Simulation summary

| compound | space group | system | functional | remark | volume [Å³/atom] |
|---|---|---|---|---|---|
| WMoP2As2 | Cm | - | PET-OMat-S (machine-learned potential) | - | 16 |
| InAl3PAs3 | P3m1 | - | MS-B86bl | - | 24 |
| Cu2CdSnTe4 | #40 | - | PBEsol | - | 29 |
| YZrPt2 | P4/mmm | - | SCAN+rVV10 | - | 20 |
| CuGaSi2O6 | #146 | under 5 GPa | PBEsol | - | 9 |
| Mn3Pt5 | P4/mmm | - | PET-OMat-S (machine-learned potential) | not the ground state | 15 |
| La2YMn4Sn4 | #71 | - | PBEsol | not the ground state | 22 |
| Ti3Mo4 | I4/mmm | at 10 GPa | r2SCAN | - | 15 |
| Zr2Nb2Ge3 | #12 | - | PBEsol | - | 18 |
| Ti2W3O12 | #60 | - | r2SCAN | - | 17 |
| Hf2Ti3CN4 | #107 | -3% isotropic strain within the (110) plane | PBEsol | - | 10 |
| Nb3Ru6AlAg2 | Immm | - | HSE06 | - | 15 |